First-principles data

Task: estimate the DFT-r2SCAN result for Na2RuH6 (space group Cmcm).
Answer: hole effective mass along b 0.79 m₀, hole mass parallel to the c-axis 3.3 m₀ and hole effective mass along [100] 4.2 m₀

Q: What does DFT-r2SCAN give for KPtUS3 (space group Cmcm)?
A: The shortest Pt–S bond length is 2.39 angstrom, the shortest U–S bond length is 2.71 angstrom and the shortest K–S bond length is 3.24 angstrom.